DFT results

compound	system	method	remark	result
Si(001)-(2×1):Br surface, apart from the reacting sites	reaction SiH2Cl2(g) → SiH2Cl* + Cl* (dissociative adsorption) at the two atoms of one dimer (bare Si and bare Si), 2.36 nm² cell	HSE06-D3(BJ)//r²SCAN+rVV10 with a CCSD(T) cluster correction	not checked against measurements	adsorption energy before reaction (negative if bound) -0.70 eV; energy of reaction, from isolated reactants to product -2.24 eV
α-cristobalite SiO2(101) with 4.9 single silanols per nm²	reaction O-SiH3* + N2O → O-SiH2(OH)* + N2 (oxidant's insertion; following O-H* + SiH3(NiPr2) → O-SiH3* + HNiPr2; the grafted Si is bonded to one O of the surface), 1.63 nm² cell	ωB97M-V//r²SCAN+rVV10	not checked against measurements	adsorption energy before reaction (negative if bound) -0.29 eV; reaction energy from separated reactants to separated products -4.65 eV; overall reaction energy at the best site found, separated reactants to separated products -4.90 eV; pre-desorption reaction energy, from separated reactants to adsorbed products -4.82 eV; desorption energy of the gaseous product 0.17 eV
clean Si(001)-(2×1)	reaction H2O(g) → OH* + H* (dissociative adsorption; OH goes to the Si atom and H to the Ge atom) at the two atoms of one dimer (bare Si and bare Ge), 2.36 nm² cell	HSE06-D3(BJ)//r²SCAN+rVV10	not checked against measurements	adsorption energy before reaction (negative if bound) -0.88 eV; energy of reaction, from isolated reactants to product -2.11 eV